| compound | space group | system | method | remark | result |
|---|---|---|---|---|---|
| gaseous Ge(allyl)Me3 | - | name: (allyl)trimethylgermane | ωB97X-D3(BJ) | - | zero-point vibrational energy 4.930 eV |
| amorphous InGaZnO4 with 6.9 OH groups/nm² | - | surface O atom (bonded to Ga, and to Mo of the adsorbate; 0.3 Å above the adsorbate-free surface's top heavy atom) beside the adsorbed product of the step O-MoO2Cl* + H2O → O-MoO2(OH)* + HCl (earlier: MoO2Cl2 binds at O-H and loses Cl as HCl), coverage 0.86 per nm² | r²SCAN on r²SCAN+rVV10 geometries | one small patch, and a learned potential made the glass; the surface is metastable, as it has a lower form; the product may have lower forms | ground-state q_Bader(O) -1.11 e; Bader charge on O in the core-hole state, including the charge of the hole -0.68 e |
| α-Si3N4 | P31c | interstitial Pt, in the growth that favours it most, with chemical potentials relative to the elements of -0.36 eV for Pt | r²SCAN with HSE06 band edges | a lower state may be missing; not checked against measurements | defect formation energy ΔHD,q (q = +1, EF = EV) 2.48 eV; defect formation energy ΔHD,q (q = 0, EF = EV) 4.72 eV; defect formation energy ΔHD,q (q = -1, EF = EV) 9.11 eV; defect formation energy ΔHD,q (q = -2, EF = EV) 13.65 eV; defect formation energy ΔHD,q (q = -3, EF = EV) 19.95 eV; formation energy (EF = Eg/2) 4.72 eV |
| clean Ru(0001) surface | - | tricarbonyl(trimethylenemethane)ruthenium adsorbed on a full inhibitor layer of ethanol (bound by EtOH → C2H5O* + ½ H2; 5.7 per nm²), 1.57 nm² cell | r²SCAN+rVV10 | not checked against measurements; it binds more strongly between the inhibitors | molecular adsorption energy (negative if bound) -0.47 eV |
| the gas-phase silylation Ga(CH3)3 + SiHCl3 → Ga(SiCl3)(CH3)2 + CH4 | - | - | PW6B95-D3(BJ)//ωB97X-D3(BJ) | not checked against measurements | enthalpy of activation at 298 K (singlet pathway, from separated reactants) 122.3 kJ mol⁻¹ |
| isolated neutral K–Ni atom pair | - | lowest electronic state found, relative to the separate atoms | scalar-relativistic Hartree-Fock | not checked against measurements | potential energy of interaction with the atoms 0.2 Å apart 10003.4 eV; potential energy of interaction with the atoms 0.25 Å apart 6202.3 eV; potential energy of interaction with the atoms 0.3 Å apart 3986.8 eV; potential energy of interaction with the atoms 0.35 Å apart 2673.3 eV; potential energy of interaction with the atoms 0.4 Å apart 1873.2 eV; potential energy of interaction with the atoms 0.45 Å apart 1366.0 eV |
| gaseous Hf(vinyl)Cl3 | - | name: trichloro(vinyl)hafnium | PBE0-D3(BJ)//ωB97X-D3(BJ) | not checked against measurements | vertical IP 10.35 eV; adiabatic ionisation energy 9.33 eV; EA (vertical) 0.68 eV; EA (adiabatic) 0.90 eV; E(neutral) − E(anion) at the anion's equilibrium geometry 1.78 eV |
| methylated a-SiO2 slab modeling SiOCH, bearing 2.8 Si-CH3 groups and 1.4 OH groups per nm² | - | reaction Mo(MeCp)(CO)2(NO) → Mo(MeCp)(CO)(NO)* + CO (Mo(MeCp)(CO)2(NO) = dicarbonyl(methylcyclopentadienyl)(nitrosyl)molybdenum), 1.45 nm² cell | rev-vdW-DF2//r²SCAN+rVV10 | r2SCAN+rVV10 missed its lab check on barriers; from a constrained structure, not a true saddle; one patch of a glass that a learned potential made; the slab may have a lower form | activation barrier from the adsorbed state 1.75 eV; ΔE‡ relative to the separated reactants 1.03 eV |
| rhombohedral lanthanum aluminum oxide | R-3c | N–vacancy complex (N_O–V_La), charge +2, C1 symmetry | PBEsol at r²SCAN's lattice | the structure may be metastable in r2SCAN; further local modes may be missing | mean N–O distance (defect N to 2 O neighbours) 1.296 Å |
| free-standing 2H-MoS2 monolayer with Ge at the S site | - | - | r²SCAN+rVV10 | not checked against measurements | formation energy when neutral (from diamond-structure Ge and α-S) 3.45 eV |
| the reaction CH3CH(CH2)CH3* → CH3C(CH2)CH3* + H* on Al/Ni-terminated NiAl(110) | - | - | optB88-vdW//rev-vdW-DF2 | the same calculation in rev-vdW-DF2 missed its lab check | reaction barrier measured from the adsorbed reactant 0.66 eV |
| near-interfacial V_O in an amorphous HfO2/InGaZnO4 bilayer, both layers amorphous | - | 4.1 Å into the amorphous InGaZnO4 from interface 2, at a site bonded to 1 Ga + 3 In | r²SCAN | one site in one model; shallow levels aren't counted; the defect moves or rebonds away from this site; a nearby site is lower; a lower state of another sort isn't counted; a lower structure may be missing | stable charge q between the valence and conduction band edges of a-InGaZnO4 2 e |
| AgBr(g) + e⁻ → Ag⁻(g) + Br(g) | - | - | B2GP-PLYP-D3(BJ)//ωB97X-D3(BJ) | not checked against measurements; includes a large, rough spin-orbit shift | reaction threshold energy from thermochemistry at 0 K 1.59 eV |
| wurtzite GaN with Ca on 16.7% of the cation sites and Ta on 8.33% of the cation sites | - | stress-free, one quasi-random Ga36Ca8Ta4N48 cell | PBEsol | the same calculation in r2SCAN+rVV10 missed its lab check | ion-clamped dielectric constant perpendicular to c 6.32; εzz^∞ (z ∥ c) 6.45 |
| vacuum-separated ZrO2 (011) slab containing 8 cation layers and constructed from the monoclinic structure (space group P21/c) | - | with 1 HF taken up on each face per 38 Å² cell | one-shot HSE06 on r²SCAN+rVV10 orbitals and geometries | not checked against measurements; sensitive to the arrangement of H; the k-mesh can miss a band edge | electron affinity measured from the bulk EC to the mean of the two surface vacuum levels 3.00 eV |
| In-doped polar orthorhombic ZrO2 (Pca2₁) with In on 6.25% of cation sites and charge-compensating vacancies on 1.56% of O sites | - | stress-free, one quasi-random Zr30In2O63 cell, lowest unconstrained path found for polarization reversal in 32 formula units | r²SCAN+rVV10 | - | transition-state volume per cation 34.01 Å3; computed band gap Eg (at the transition state) 3.94 eV |
| H-adsorbed Ir(111) (θ = 5.2 H/nm², initially adsorbate-free surface) | - | reaction H(g) → H(surface), 0.76 nm² cell | rev-vdW-DF2//r²SCAN+rVV10 | r2SCAN+rVV10 missed its lab check | coverage-averaged reaction energy, 0 → this coverage -2.91 eV |
| corundum (aluminium oxide) | - | substitutional Ta on the Al site, charge +2, no free-carrier scattering, 1e20 defects/cm³, 300 K, relaxation-time approximation | HSE06 (partly with r²SCAN force constants) + T-matrix and Boltzmann transport | the same calculation in r2SCAN missed its lab check on dopants that give free carriers; the defect's scattering is probably a little low; may not be converged in the phonon mesh | phonon frequency at 50% thermal conductivity accumulation 5.3 THz; phonon mean free path at 50% cumulative thermal conductivity 28 nm |
| dissociative electron ionisation of isolated GeCl3(O2CH) (products: GeCl3, rearranged O2CH⁺, 2 e⁻) | - | - | PBE0-D3(BJ)//ωB97X-D3(BJ) | not checked against measurements | reaction threshold energy from thermochemistry at 0 K 11.22 eV |
| the reaction MoO2I2* → MoOI2* + O* on Mo(111) | - | - | harmonic transition-state theory on rev-vdW-DF2 | this method missed its lab check on barriers; it probably has a faster way to split | log10 γ at 300 °C, γ = reaction probability per gas-surface collision 0.0 |
| amorphous HfO2 with 6.7 OH/nm² | - | reaction O-H* + HfCp(NMe2)3 → O-Hf(C5H5)(NMe2)2* + HNMe2 (HfCp(NMe2)3 = (cyclopentadienyl)tris(dimethylamido)hafnium) at a full inhibitor layer of butanethiol (bound by BuSH + OH* → C4H9S* + H2O; 3.3 per nm²), 1.19 nm² cell | optB88-vdW//r²SCAN+rVV10 | not checked against measurements; one patch of a glass that a learned potential made | ΔE‡ relative to the separated reactants 0.40 eV; activation barrier from the adsorbed state 1.48 eV; ΔETS, inhibited minus uninhibited surface, each at its best site 2.13 eV; adsorbed-product state energy with respect to the isolated reactants -0.19 eV; reaction energy including product desorption, relative to the separated reactants -0.10 eV |
| gaseous FeBr(CO)4 | - | name: bromotetracarbonyliron | ωB97X-D3(BJ) | - | distance between Fe and Br 2.377 Å; shortest center-to-ligand Fe-C distance 1.822 Å; center-to-ligand d_max(Fe–C) 1.881 Å; smallest ∠(Br–Fe–C) 85 degrees; ∠(Br–Fe–C)_max 148 degrees; smallest angle between two Fe–C bonds at the same Fe atom 93 degrees |
| diamond (carbon) | - | substitutional Er dopant | r²SCAN with HSE06 band edges | not converged with the cell's size; such peaks were too low in GaN; this method missed its lab check on levels | emission peak energy for radiative electron capture in charge state 0 2.46 eV |
| wz-GaN with a cation-site Y concentration of 16.7% | - | (0001) film at +2% biaxial strain, one quasi-random Ga40Y8N48 cell, uniform polarization reversal through the layered hexagonal structure | PBEsol | not checked against measurements | energy barrier for polarization reversal 336.3 meV per formula unit; end-point energy difference of the switching path (final minus initial) at fixed dopant arrangement 0.8 meV per formula unit |